DFT results

We ran r²SCAN on the hexagonal Ta3VN4 (11-20) surface (P-6m2, hexagonal) and found that its γ_surf is 3.10 J m⁻².